Calculated properties

SnS2 in R-3m / DD-r2SCANH / computed largest spacing between adjacent energy levels near the Fermi level: 2.552 eV / computed highest occupied to lowest unoccupied eigenvalue gap: 2.552 eV; vs measured: SnS2 (hexagonal, P-3m1): band gap = 2.3 eV
BN in P-6m2, neutral N vacancy (VN) (site 1 of 2), 48-atom cell / TM / net spin magnetization integrated over the cell: 1 μ_B / maximum atom-resolved spin moment: 0.099 μ_B